Crystal  System  Functional  Remark  Result
atomic B on the Si-terminated MnP-type RhSi(011) surface  b<a<c axes, B at 1.3 atoms per nm², energetically preferred site  BEEF-vdW on rescaled rev-vdW-DF2 geometries  the same calculation in rev-vdW-DF2 missed its lab check on pure metals  adsorption energy for BH3(g) + * → B* + 3/2 H2(g) (negative if exothermic) 0.19 eV
clean InAs(001) β2(2×4)  reaction As4(g) → As4* (adsorption of a growth species), 2.96 nm² slab cell  r²SCAN+rVV10  not checked against measurements  ΔE_ads (negative when energetically favorable) -0.91 eV
F/IrSi(011) (Si-terminated surface)  b<a<c axes, F at 1.3 atoms per nm², energetically preferred site  BEEF-vdW on rescaled rev-vdW-DF2 geometries  the same calculation in rev-vdW-DF2 missed its lab check on pure metals  adsorption energy of F referenced to gaseous HF minus ½ H2, negative if exothermic -1.66 eV
O/ScSi(010) (Sc-terminated surface)  axis convention c < a < b, Γ_O = 1.7 nm⁻², preferred site  r²SCAN+rVV10 on rescaled rev-vdW-DF2 geometries  the same calculation in rev-vdW-DF2 missed its lab check on pure metals  O adsorption energy E_ads referenced to gas-phase H2O minus H2 (negative values are exothermic) -1.47 eV
atomic Cl on the TiN(100) surface  1.4 Cl atoms/nm², most stable site  rev-vdW-DF2  this method missed its lab check on pure metals  adsorption energy of Cl referenced to gaseous HCl minus ½ H2, negative if exothermic -1.57 eV
atomic S on the Si/Ti-terminated C54-TiSi2(131) surface  axes chosen so that a < b < c, 1.4 sulfur atoms per square nanometre, energetically most favourable site  BEEF-vdW on rescaled rev-vdW-DF2 geometries  the same calculation in rev-vdW-DF2 missed its lab check on pure metals  S adsorption energy E_ads referenced to gas-phase H2S minus H2 (negative values are exothermic) -2.23 eV
one HCl molecule on free-standing graphene with a 16-atom hole (four rings, fused as in pyrene) whose 10 rim atoms are replaced by O  -  r²SCAN+rVV10  r2SCAN+rVV10 missed its lab check on the few such cases measured  physisorption binding energy E_b (negative for a bound state) -0.168 eV
one HF molecule on free-standing monolayer 1H-MoS2 with a vacancy of one Mo and three of its S neighbours (cut from the upper face)  -  HSE06-D3(BJ) on r²SCAN+rVV10 geometries  r2SCAN+rVV10 missed its lab check on the few such cases measured; the defect has reconstructed, with an atom moved to another site; the molecule can also react with the sheet  adsorption energy in the physisorption well on the upper side, negative if bound -0.192 eV
single He atom on a freestanding 1H-MoTe2 monolayer with one Te vacancy in the top surface  -  HSE06-D3(BJ) on r²SCAN+rVV10 geometries  r2SCAN+rVV10 missed its lab check on the few such cases measured  adsorption energy in the physisorption well on the upper side, negative if bound -0.029 eV
clean AlN(000-1)-2×2 with Al adatoms  reaction GaH(g) → GaH* (adsorption of a growth species), 1.00 nm² cell  ωB97M-V//r²SCAN+rVV10  not checked against measurements; a bond of the slab itself opens  ΔE_ads (negative when energetically favorable) -2.22 eV
one Ar atom on free-standing monolayer h-BN with a 13-atom hole (the three rings about one B) whose 9 rim atoms each carry one H  -  RPBE-D3(0) on r²SCAN+rVV10 geometries  r2SCAN+rVV10 missed its lab check on the few such cases measured  physisorption binding energy E_b (negative for a bound state) -0.135 eV
boron atom adsorbed on the Si/Ti termination of Ti5Si3(0001)  B at its most stable site, 2.1 atoms/nm²  rev-vdW-DF2  this method missed its lab check on pure metals  adsorption energy for BH3(g) + * → B* + 3/2 H2(g) (negative if exothermic) -0.41 eV
one HF molecule on free-standing monolayer h-BN with a triangular 16-atom hole (ten B and six N) whose 12 rim atoms are replaced by O  after relaxation the defect differs on its two sides, one called upper  r²SCAN+rVV10  r2SCAN+rVV10 missed its lab check on the few such cases measured  adsorption energy in the physisorption well on the upper side, negative if bound -0.420 eV; adsorption energy (in its physisorption well on the way out below, negative if bound) -0.330 eV; permeation barrier measured from the upper-side physisorbed state 0.136 eV
hydrogen-terminated InN(0001) surface  reaction GaH(g) → GaH* (adsorption of a growth species), H-covered to 0.75 monolayer, 1.30 nm² periodic surface cell  RPBE//r²SCAN+rVV10  not checked against measurements  ΔE_ads (negative when energetically favorable) -1.72 eV